DFT results

| Crystal | Space group | Case | Method | Remark | Result | experimental value |
|---|---|---|---|---|---|---|
| infinite-layer SrCuO$_{2}$ | - | $\mathrm{Ga_{Cu}}$, 1-in-8 replacement | HSE06 | - | substitutional energy -2.28 eV | - |
| Mg2GeO4 | Fd-3m | Si substituting for O, 1 in 32 | rVV10 | doubtful: it includes the strain energy of another functional's geometry | substitutional energy 9.47 eV | - |
| SnGe$_{12}$Si$_{3}$ | P3m1 | - | HSEsol | - | calculated electronic gap between occupied and empty levels 0.070 eV | - |
| In$_{2}$Ga$_{2}$Te$_{3}$S | Fmm2 | - | r2SCAN | - | average volume per atom 29.4 Å^3/atom | - |
| Ca4HfPtO8 | P2/m | - | r2SCAN+rVV10 | doubtful: it includes the strain energy of another functional's geometry | heat of formation -2.97 eV atom⁻¹ | - |
| Ba$_{2}$Cu$_{2}$Cd$_{2}$S$_{5}$(100) | C2/m | t$_{film}$ = 6.6 Å | HSE06 | - | E$_{vac}$ − E$_{CBM}$ 2.00 eV | - |
| LaAuO(101) | P4/nmm | t$_{film}$ = 14.1 Å | LDA | - | ionization energy 4.48 eV | - |
| Hf$_{2}$GaSi$_{2}$ | C2/m | - | r2SCAN | - | average volume per atom 16.7 Å^3/atom | - |
| BaAg$_{2}$SiS$_{2}$Te$_{2}$(100) | C2 | t$_{film}$ = 14.2 Å | HSE12s | doubtful: it includes the strain energy of another functional's geometry | γ$_{surf}$ 0.16 J m⁻² | - |
| Fe$_{5}$Rh(100) | C2/m | t$_{film}$ = 4.3 Å | PBEsol+DMFT | - | largest local d moment surviving at long times in the paramagnet 2.795 μB; instantaneous d-shell moment (maximum over sites) 2.932 μB | - |
| Zn$_{7}$S$_{5}$Te$_{2}$ | Cm | $\mathrm{V_{Zn}}^{0}$ (site 3 of 7), 28-atom simulation cell | HISS | doubtful: the moment doesn't fit the electron count, so bands are partly filled on this k-mesh | calculated largest spacing between adjacent energy levels near the Fermi level 2.376 eV; calculated electronic gap between occupied and empty levels 0.000 eV; total magnetic moment per cell 1 μB; largest on-site spin moment 0.485 μB | - |
| K2CdGeS4 | I-42m | - | PET-OMat-S (machine-learned potential) | - | compression modulus 24 GPa | - |
| ScHfPt$_{4}$Si$_{2}$ | Amm2 | - | WC | doubtful: it includes the strain energy of another functional's geometry | heat of formation -1.15 eV atom⁻¹ | - |
| Sn$_{4}$SiGe$_{3}$ | Pm | $\mathrm{Si_{Ge}}^{0}$ (next to 1 Si and 3 Sn), 32-atom supercell, referenced to the pure elements | HSE06 | doubtful: it includes the strain energy of another functional's geometry | defect formation energy 0.13 eV | - |
| SrCaAuAl(010) | Amm2 | t$_{film}$ = 4.4 Å | BLYP | doubtful: it includes the strain energy of another functional's geometry | γ$_{surf}$ 0.55 J m⁻² | - |
| W$_{2}$Mo(001) | Cmcm | t$_{film}$ = 8.9 Å | r2SCAN | - | γ$_{surf}$ 3.37 J m⁻² | - |
| La$_{4}$PdAg$_{3}$ | P4/mmm | $\mathrm{Zn_{Pd}}$, 1-in-4 replacement | HSE06 | - | DOS near E$_{F}$ (about ±0.4 eV) 0.711 states/eV per atom | - |
| Sc$_{2}$VInN | P4/mmm | $\mathrm{v_{In}}^{0}$, 30-atom supercell, referenced to the pure elements | r2SCAN+D3(BJ) | doubtful: it includes the strain energy of another functional's geometry | defect formation energy 3.29 eV | - |
| MnCoPt2Ni2 | P2/m | (110) surface, 13.7 Å film | LDA | - | magnetization M 1.17 μB/atom | - |
| Y2TeSe | P63/mmc | P substituting for Se, 1 in 8 | r2SCAN | - | unit-cell edge length a 4.142 Å; c 14.22 Å; average distance from the dopant site to its 6 nearest neighbors 2.740 Å; relative change in mean atomic volume -0.229 % | - |
| La$_{2}$Te$_{3}$ | Fddd | - | r2SCAN | - | heat of formation -1.84 eV atom⁻¹ | La2Te3 (I-43d): formation enthalpy -1.5 eV/atom (298 K) |
| Mn$_{2}$SCl$_{2}$ | C2/m | $\mathrm{V_{Mn}}^{0}$, 30-atom supercell, referenced to the pure elements | PET-OMat-S (machine-learned potential) | doubtful: it includes the strain energy of another functional's geometry | defect formation energy 0.95 eV | - |
| Y$_{5}$ScAl$_{4}$(110) | P4/mmm | t$_{film}$ = 10.1 Å | HSE12 | doubtful: it includes the strain energy of another functional's geometry | γ$_{surf}$ 1.17 J m⁻² | - |
| CaLa2Pt2 | P4/mbm | (100) surface, 4.0 Å film | r2SCAN+SOC | - | DOS near E$_{F}$ (about ±0.2 eV) 1.033 states/eV per atom | - |